Computed values

O vacancy near the interface of nitrided SiO2 on 4H-SiC(11-20), 4.6 Å deep in the a-SiO2 layer measured from interface 1, bonded to 2 Si
functional: r²SCAN
remark: one site in one model; shallow levels aren't counted
stable charge across the gap of 4H-SiC: 0.00 e